DFT results

* Cs2KVBr6 (Fm-3m), spins ferromagnetic: DFT-PBEsol (remark: doubtful: the average over energy may be far from the value at the Fermi level itself, and can even change the other way) density of states within about 0.4 eV of the Fermi energy 0.411 states/eV per atom
* URe2 (P63/mmc): DFT (r2SCAN) density of states within about 0.4 eV of the Fermi energy 1.650 states/eV per atom
* FePtPd14 (Amm2): hybrid DFT (HSE06) density of states within about 0.4 eV of the Fermi energy 0.613 states/eV per atom, spin polarisation of the electronic states near the Fermi level -67.88 %, highest spin moment of any atom 3.858 μ_B
* MgY2Ni9 (R3m), +0.75% biaxial strain in the (10-10) plane: DFT (r2SCAN) density of states within about 0.4 eV of the Fermi energy 0.829 states/eV per atom, spin polarisation of the electronic states near the Fermi level -40.84 %, highest spin moment of any atom 0.413 μ_B
* Ti5SnSi2 (I4/mcm): DFT-PBEsol density of states within about 0.4 eV of the Fermi energy 1.120 states/eV per atom
* ordered TiS1.5Te0.25Se0.25 (P1, No. 1), on the lattice of Mo4S6TeSe: r²SCAN+D3(BJ) density of states within about 0.4 eV of the Fermi energy 0.465 states/eV per atom
* NbPt4S6Se4 (P3m1, No. 156): OFR2 density of states within about 0.4 eV of the Fermi energy 0.216 states/eV per atom
* Ba3MnSb2O6 (P-3m1), at 6 GPa: DFT-PBEsol density of states within about 0.4 eV of the Fermi energy 0.186 states/eV per atom, spin polarisation of the electronic states near the Fermi level 32.82 %, highest spin moment of any atom 3.830 μ_B
* Ge13C (Imm2, No. 44), on the lattice of Si13C: DFT-PBEsol density of states within about 0.4 eV of the Fermi energy 0.071 states/eV per atom
* Hf2TaTiCr8 (P-4m2, No. 115): DFT (LDA) density of states within about 0.4 eV of the Fermi energy 0.677 states/eV per atom
* AgCuHgGeTe4 (Ama2, No. 40): DFT (r2SCAN) density of states within about 0.4 eV of the Fermi energy 0.380 states/eV per atom
* La2Y4Li5Cd (I4/mmm, No. 139): MVS density of states within about 0.4 eV of the Fermi energy 1.049 states/eV per atom
* MoAl12 (Im-3, No. 204): rMGGAC density of states within about 0.4 eV of the Fermi energy 0.286 states/eV per atom
* TiTa2WS8 (P2/m): HSE06+D3(BJ) density of states within about 0.4 eV of the Fermi energy 0.346 states/eV per atom
* Sc4CSeS2 (P-1, No. 2): hybrid DFT (HSE06) density of states within about 0.4 eV of the Fermi energy 0.256 states/eV per atom
* Mg5Ir6Al (Immm, No. 71): WC density of states within about 0.4 eV of the Fermi energy 0.707 states/eV per atom
* Ti5CrMn6 (Immm, No. 71): BEEF-vdW density of states within about 0.4 eV of the Fermi energy 0.989 states/eV per atom
* HfZrTi2Si8 (Pm): optB88-vdW density of states within about 0.4 eV of the Fermi energy 0.295 states/eV per atom
* VMoB2 (Cc, No. 9): DFT-PBEsol density of states within about 0.4 eV of the Fermi energy 0.451 states/eV per atom, relative energy vs. Amm2 ordering 14.16 meV per atom
* Sr3ZnBi2O9 (P-3m1, No. 164): HLE17 density of states within about 0.4 eV of the Fermi energy 0.406 states/eV per atom
* Ta2IrAl3 (P6_3/mmc, No. 194), at 16 GPa: DFT-PBEsol density of states within about 0.4 eV of the Fermi energy 0.488 states/eV per atom
* SnSeO (P3m1, No. 156): TASK density of states within about 0.4 eV of the Fermi energy 0.147 states/eV per atom
* Mo4TiSSe9 (P3m1, No. 156): hybrid DFT (HSE06) density of states within about 0.4 eV of the Fermi energy 0.418 states/eV per atom
* ordered Ta0.5Nb0.5W0.5Mo0.5 (Imm2, No. 44): LAK density of states within about 0.4 eV of the Fermi energy 0.741 states/eV per atom